DFT results

Si substituting for Co at the coincidence interface of Si-terminated CoSi2(111) with Ta-terminated WC-type TaN(0001), most stable site, one antisite atom per 0.86 nm², matched at 7:12 surface cells, rotated by 10.9°, TaN strained by -2.2% and -2.2% by r²SCAN (remark: an idealized interface, with no sites tried inside the TaN) -> nearest-neighbour Si-Si distance of the antisite atom 2.41 Å, Si antisite to nearest Ta separation 2.59 Å, Bader charge of the antisite Si atom -0.27 e, Hirshfeld spin moment of the Si antisite atom 0.00 Bohr magnetons, Voronoi-partitioned volume per atom for the Si antisite atom 14.6 Å^3